Ta5Mo2 (P-1, No. 2) was studied in r²SCAN, where its ρλ along the worst axis equals 7.91 ×10⁻¹⁶ Ω m².
Within r²SCAN+rVV10, C13H13N3O4 (Pc) is found to have an average volume of carbon atoms by Bader partitioning of 9.6 Å³, an average volume of hydrogen atoms by Bader partitioning of 5.2 Å³, an average volume of oxygen atoms by Bader partitioning of 16.9 Å³ and an average volume of nitrogen atoms by Bader partitioning of 12.1 Å³.
Within r²SCAN shifted to the HSE06 gap, LuBiCd2O6 (R-3, No. 148) is found to have a calculated onset energy in excess of the band gap E_g of 0.23 eV, an energy at which direct absorption first reaches 10 per micrometre of 3.39 eV, an α at 589 nm (direct transitions only) of 0.00 per μm and a photovoltaic efficiency limit of a 0.5 μm film from direct optical transitions of 7.4 %.
Ca(N2H4)2(BH4)2 (C2/m, No. 12) was studied in r²SCAN+rVV10 shifted to the HSE06 gap, where its refractive index n for 589 nm light polarised at 31° to the c axis equals 1.61, its refractive index n_b at 589 nm equals 1.62 and its refractive index n at 11° from [100] (λ = 589 nm) equals 1.66.
TlNpBr5 (C2/c, No. 15) was studied in r²SCAN+U, where its occupation n_4p per Br atom equals 5.3 and its centre of gravity of the occupied Br 4p states with respect to the top of the valence band equals -1.57 eV.
Co2NiPd6 (Fmmm, No. 69) was studied in r²SCAN, where its plasma frequency equals 5.94 eV, its square root of the mean-square Fermi velocity equals 4.77 ×10⁵ m/s, its product of resistivity and mean free path equals 8.93 ×10⁻¹⁶ Ω m², its minimum unscreened plasma frequency equals 5.38 eV, its highest plasma frequency ω_p in any direction equals 6.23 eV and its ρ × λ (best axis) equals 7.61 ×10⁻¹⁶ Ω m².
Within r²SCAN, Sr2Ag3GaSn4 (P-4m2, No. 115) is found to have a shortest Ag–Sn bond length of 2.71 Å, a shortest Ga–Sn bond length of 2.81 Å and a shortest Sr–Ag bond length of 3.49 Å.
Within r²SCAN, Lu3Ru (Pnma, No. 62) is found to have a plasma frequency of 1.87 eV, a square root of the mean-square Fermi velocity of 2.57 ×10⁵ m/s, a product of resistivity and mean free path of 39.1 ×10⁻¹⁶ Ω m², a minimum unscreened plasma frequency of 1.61 eV, a highest plasma frequency ω_p in any direction of 2.23 eV and a ρ × λ (best axis) of 28.8 ×10⁻¹⁶ Ω m².
Within r²SCAN+rVV10, Ba6As2PTe (P21/c, No. 14) is found to have a μ_0M of 0.027 T and a spin polarization P at the Fermi energy of 86 %.
Within r²SCAN, CsMoO2(PO4) (Fddd, No. 70) is found to have a DOS effective mass m_d* of the conduction band of 12 mₑ, an effective density of states in the conduction band at 300 K of 1e+21 cm⁻³, an energy offset of the second conduction band from the first of 0.00 eV, an effective mass (holes) of 18 mₑ, a m_dh* of 10 mₑ and a valence band effective density of states N_v at 300 K of 8.5e+20 cm⁻³.
Ca4Pd2Ag3 (P-3m1, No. 164) was studied in r²SCAN, where its electric field gradient V_zz at Pd equals -6.33 ×10²¹ V/m², its asymmetry parameter η of the Pd EFG tensor equals 0.00, its Pd quadrupolar coupling constant C_Q (absolute value) equals 101 MHz and its frequency of the uppermost Pd NQR line equals 30.3 MHz.
Within HSE, RbAgTiCl6 (P312, No. 149) is found to have a calculated electronic band gap of 2.50 eV.
Zr3TiAs2P2 (P3m1, No. 156) was studied in r²SCAN, where its ρλ along the worst axis equals 48.6 ×10⁻¹⁶ Ω m².
Y2Cu4GaAl3 (P-4m2) was studied in r²SCAN, where its interband ε_2 at 3 eV equals 10 and its interband ε_2 at 5 eV equals 8.4.
Within r²SCAN, Zr2Ag3 (P4/nmm, No. 129) is found to have a plasma frequency of 2.90 eV, a square root of the mean-square Fermi velocity of 4.59 ×10⁵ m/s, a product of resistivity and mean free path of 27.9 ×10⁻¹⁶ Ω m², a minimum unscreened plasma frequency of 2.05 eV, a highest plasma frequency ω_p in any direction of 3.24 eV and a ρ × λ (best axis) of 22.3 ×10⁻¹⁶ Ω m².
Within r²SCAN, Zr3MnRh2 (Cmmm, No. 65) is found to have a ρλ along the worst axis of 12.7 ×10⁻¹⁶ Ω m² and a charge-current spin polarization P_j of 38 %.
Within r²SCAN+rVV10, Tl2ZnSiTe4 (I-42m, No. 121) is found to have a calculated E_g (direct) of 0.75 eV and a calculated band gap including spin-orbit coupling of 0.52 eV.
Within r²SCAN shifted to the HSE06 gap, Ca2ZnAsP (Cmc21) is found to have an index of refraction along a at a wavelength of 589 nm of 3.40, a refractive index n_b at 589 nm of 3.45 and a refractive index for 589 nm light polarised parallel to the c-axis of 3.33.
Within r²SCAN, Nb8Au (I4/mmm, No. 139) is found to have a C11 of 250 GPa, a C12 of 163 GPa, a C13 of 140 GPa, a C33 of 261 GPa, a C44 of 47.0 GPa and a C66 of 46.8 GPa.
NbFeGa (Imma, No. 74) was studied in r²SCAN, where its L* value equals 78, its colour parameter a* equals 2, its b* value equals 1 and its C*_ab equals 2.
CaAgAs (Pnma, No. 62) was studied in HSE, where its calculated E_g (direct) equals 0.42 eV, its calculated band gap including spin-orbit coupling equals 0.40 eV and its calculated direct gap E_g,dir with spin-orbit coupling included equals 0.40 eV.
Cs3Mn2Cl7 (I4/mmm, No. 139) was studied in r²SCAN+U+rVV10, where its shortest Mn–Cl bond length equals 2.51 Å and its shortest Cs–Cl bond length equals 3.46 Å.
Within r²SCAN, Sc6BTe5 (C2/m) is found to have a C11 of 111 GPa, a C12 of 34.6 GPa, a C13 of 37.7 GPa, a C22 of 104 GPa, a C23 of 35.5 GPa and a C33 of 110 GPa.
HfNbAl6 (P4/mmm, No. 123) was studied in r²SCAN, where its volume-normalised absorption cross-section of a small spherical particle in water over 400–700 nm equals 7.6 μm²/μm³ and its volume-normalised absorption cross-section of a small spherical particle in water over 700–1350 nm equals 3.6 μm²/μm³.
InI2F (Immm, No. 71) was studied in r²SCAN+rVV10, where its hole effective mass along the b axis equals 0.57 mₑ, its effective hole mass along the crystallographic c axis equals 3.0 mₑ and its m_h* (∥ a) equals 7.5 mₑ.
Within r²SCAN, BaPt4B4 (I4/m) is found to have an interband ε_2 at 3 eV of 13 and an interband ε_2 at 5 eV of 6.2.
MgNiPt2 (I4/mmm, No. 139) was studied in r²SCAN, where its cell volume per atom equals 14.2 Å³/atom.
Within r²SCAN, Sc2IrPd (P4/mmm, No. 123) is found to have an interband ε_2 at 0.5 eV of 47, an interband ε_2 at 0.75 eV of 28, an interband ε_2 at 1 eV of 25, an interband ε_2 at 1.25 eV of 20, an interband ε_2 at 1.5 eV of 13 and an interband ε_2 at 2 eV of 10.
Within r²SCAN, Y3GeOS (P21/m, No. 11) is found to have an Y 4d projected DOS at the Fermi level (states/eV per Y atom) of 0.41, a Ge 4s projected DOS at the Fermi level (states/eV per Ge atom) of 0.003, a Ge 4p projected DOS at the Fermi level (states/eV per Ge atom) of 0.16, an O 2p projected DOS at the Fermi level (states/eV per O atom) of 0.041 and a S 3p projected DOS at the Fermi level (states/eV per S atom) of 0.046.
Within r²SCAN, TiVCP (P63mc) is found to have a volume-normalised absorption cross-section of a small spherical particle in water over 400–700 nm of 13 μm²/μm³ and a volume-normalised absorption cross-section of a small spherical particle in water over 700–1350 nm of 4.7 μm²/μm³.
OsGa3 (P42/mnm, No. 136) was studied in r²SCAN + spin-orbit coupling, where its SOC-induced valence-band spin splitting equals 0.00 meV, its k-linear spin-splitting coefficient of the valence band equals 0.00 eV Å, its conduction-band spin splitting equals 0.00 meV and its coefficient α of the linear-in-k spin splitting in the conduction band equals 0.00 eV Å.
Within r²SCAN, WMoB2 (I41md) is found to have a calculated electronic band gap of 0.00 eV.